* amorphous Al2O3 with 7.2 OH/nm², reaction [C6H5N]H* + Mo(NMe2)4 → [C6H5N]Mo(NMe2)3* + HNMe2 (Mo(NMe2)4 = tetrakis(dimethylamido)molybdenum) at a full inhibitor layer of aniline (bound by aniline + OH* → C6H6N* + H2O; 4.5 per nm²), supercell area 1.11 nm², p_gas = 10 Pa: transition-state theory on r²SCAN+rVV10 (remark: not checked against measurements; from a constrained structure, not a true saddle; one patch of a glass that a learned potential made; the final products' energy is unknown; the slab has a lower form; with estimated vibrations) log10 of the site-normalised net rate (s⁻¹) at 150 °C, parallel reactions not considered -68.6, log10 of the site-normalised net rate (s⁻¹) at 250 °C, parallel reactions not considered -56.5, log10 of the site-normalised net rate (s⁻¹) at 350 °C, parallel reactions not considered -48.3
* amorphous HfO2 with 6.7 OH/nm², reaction O-H* + SiH4 → O-SiH3* + H2, supercell area 1.19 nm², p_gas = 10 Pa: transition-state theory on r²SCAN+rVV10 (remark: this method missed its lab check on sticking probabilities; one patch of a glass that a learned potential made) log10 of the site-normalised net rate (s⁻¹) at 150 °C, parallel reactions not considered -3.7, log10 of the site-normalised net rate (s⁻¹) at 250 °C, parallel reactions not considered -2.7, log10 of the site-normalised net rate (s⁻¹) at 350 °C, parallel reactions not considered -2.1, log10 of the site-normalised net rate (s⁻¹) at 450 °C, parallel reactions not considered -1.6
* bare TiN(100), reaction WOCl4 → WOCl3* + Cl*, 1.16 nm² cell, gas at 10 Pa: transition-state theory on optB88-vdW//r²SCAN+rVV10 (remark: r2SCAN+rVV10 missed its lab check on sticking probabilities; the product can fall back, so it assumes a further step that takes 1 s) log10 of the site-normalised net rate (s⁻¹) at 150 °C, parallel reactions not considered 0.7, log10 of the site-normalised net rate (s⁻¹) at 250 °C, parallel reactions not considered 0.6, log10 of the site-normalised net rate (s⁻¹) at 350 °C, parallel reactions not considered 0.6, log10 of the site-normalised net rate (s⁻¹) at 450 °C, parallel reactions not considered 0.5
* hydroxylated m-ZrO2(-111) with 4.5 × 10¹⁴ bridging OH/cm², reaction O-H* + MoCl5 → O-MoCl4* + HCl at a full inhibitor layer of (dimethylamino)trimethylsilane (bound by SiMe3(NMe2) + H* → SiC3H9* + C2H7N; 3.0 per nm²), less one molecule per cell,, supercell area 1.33 nm², p_gas = 10 Pa: transition-state theory on r²SCAN+rVV10 (remark: not checked against measurements; from a constrained structure, not a true saddle; with estimated vibrations) log10 of the site-normalised net rate (s⁻¹) at 250 °C, parallel reactions not considered 4.1, log10 of the site-normalised net rate (s⁻¹) at 400 °C, parallel reactions not considered 4.1, log10 of the site-normalised net rate (s⁻¹) at 550 °C, parallel reactions not considered 4.0
* amorphous SiO2 with 4.1 OH/nm², reaction O-H* + GaCl3 → O-GaCl2* + HCl, supercell area 1.45 nm², p_gas = 10 Pa: transition-state theory on optB88-vdW//r²SCAN+rVV10 (remark: r2SCAN+rVV10 missed its lab check on sticking probabilities; one patch of a glass that a learned potential made; the adsorbed and transition states count from slightly different forms of the surface; the reference surface relaxed to a lower form; the slab has a lower form) log10 of the site-normalised net rate (s⁻¹) at 150 °C, parallel reactions not considered 3.2, log10 of the site-normalised net rate (s⁻¹) at 250 °C, parallel reactions not considered 3.6, log10 of the site-normalised net rate (s⁻¹) at 350 °C, parallel reactions not considered 3.0, log10 of the site-normalised net rate (s⁻¹) at 450 °C, parallel reactions not considered 2.5
* amorphous Si3N4 surface with 4.3 NH2 nm⁻² and 4.3 NH nm⁻², reaction AsH3 → AsH2* + H* (with the H going to the surface's N, opening one of the surface's Si-N bonds), supercell area 1.16 nm², p_gas = 10 Pa: transition-state theory on r²SCAN+rVV10 (remark: this method missed its lab check on sticking probabilities; its edge-sharing tetrahedra may be unusually reactive; one patch of a glass that a learned potential made; the product can fall back, so it assumes a further step that takes 1 s; the slab has a lower form) log10 of the site-normalised net rate (s⁻¹) at 150 °C, parallel reactions not considered -11.8, log10 of the site-normalised net rate (s⁻¹) at 250 °C, parallel reactions not considered -11.8, log10 of the site-normalised net rate (s⁻¹) at 350 °C, parallel reactions not considered -11.7, log10 of the site-normalised net rate (s⁻¹) at 450 °C, parallel reactions not considered -11.7
* pristine Ru(0001), reaction RuO4 → RuO3* + O* at a full inhibitor layer of isopropanol (bound by iPrOH → C3H7O* + ½ H2; 3.8 per nm²), supercell area 1.57 nm², p_gas = 10 Pa: transition-state theory on optB88-vdW//r²SCAN+rVV10 (remark: not checked against measurements; an upper limit; the inhibitors move aside, over an unknown barrier; with estimated vibrations) log10 of the site-normalised net rate (s⁻¹) at 150 °C, parallel reactions not considered 4.3, log10 of the site-normalised net rate (s⁻¹) at 250 °C, parallel reactions not considered 4.3, log10 of the site-normalised net rate (s⁻¹) at 350 °C, parallel reactions not considered 4.2
* pristine W(110), reaction [C5H7O2]* + MoO2Cl2 → Cl* + [C5H7O2]MoO2Cl* at a full inhibitor layer of acetylacetone (enol) (bound by Hacac → C5H7O2* + ½ H2; 2.7 per nm²), supercell area 1.48 nm², p_gas = 10 Pa: transition-state theory on rev-vdW-DF2//r²SCAN+rVV10 (remark: not checked against measurements; an unconfirmed saddle; the product can fall back, so it assumes a further step that takes 1 s; the top may be a constrained point on the way into the layer; with estimated vibrations) log10 of the site-normalised net rate (s⁻¹) at 250 °C, parallel reactions not considered -14.4, log10 of the site-normalised net rate (s⁻¹) at 400 °C, parallel reactions not considered -14.4, log10 of the site-normalised net rate (s⁻¹) at 550 °C, parallel reactions not considered -14.3
* pristine Mo(110), reaction Hf(NMe2)4 → Hf(NMe2)3* + NMe2* (Hf(NMe2)4 = tetrakis(dimethylamido)hafnium) at a full inhibitor layer of acetic acid (bound by AcOH → C2H3O* + O* + ½ H2; 3.9 per nm²), supercell area 1.54 nm², p_gas = 10 Pa: transition-state theory on rev-vdW-DF2//r²SCAN+rVV10 (remark: not checked against measurements; an unconfirmed saddle; the product can fall back, so it assumes a further step that takes 1 s; with estimated vibrations) log10 of the site-normalised net rate (s⁻¹) at 150 °C, parallel reactions not considered -7.4, log10 of the site-normalised net rate (s⁻¹) at 250 °C, parallel reactions not considered -7.4, log10 of the site-normalised net rate (s⁻¹) at 350 °C, parallel reactions not considered -8.9
* pristine Pt(111), reaction MoO2Cl2 → MoO2Cl* + Cl* at a full inhibitor layer of 3-hexyne (bound by hexyne → C6H9* + ½ H2; 3.0 per nm²), less one molecule per cell,, supercell area 1.67 nm², p_gas = 10 Pa: transition-state theory on rev-vdW-DF2//r²SCAN+rVV10 (remark: not checked against measurements; from a constrained structure, not a true saddle; the product can fall back, so it assumes a further step that takes 1 s; with estimated vibrations) log10 of the site-normalised net rate (s⁻¹) at 250 °C, parallel reactions not considered -3.0, log10 of the site-normalised net rate (s⁻¹) at 400 °C, parallel reactions not considered -5.3, log10 of the site-normalised net rate (s⁻¹) at 550 °C, parallel reactions not considered -6.7
* amorphous InGaZnO4 with 6.9 OH/nm², reaction O-[C3H9Si]* + MoO2Cl2 → O-MoO2Cl* + [C3H9Si]Cl at a full inhibitor layer of (dimethylamino)trimethylsilane (bound by SiMe3(NMe2) + H* → SiC3H9* + C2H7N; 3.4 per nm²), less one molecule per cell,, supercell area 1.16 nm², p_gas = 10 Pa: transition-state theory on ωB97M-V//r²SCAN+rVV10 (remark: not checked against measurements; an unconfirmed saddle; one patch of a glass that a learned potential made; other bonds change too; the slab has a lower form; with estimated vibrations) log10 of the site-normalised net rate (s⁻¹) at 250 °C, parallel reactions not considered -6.1, log10 of the site-normalised net rate (s⁻¹) at 400 °C, parallel reactions not considered -4.7, log10 of the site-normalised net rate (s⁻¹) at 550 °C, parallel reactions not considered -3.8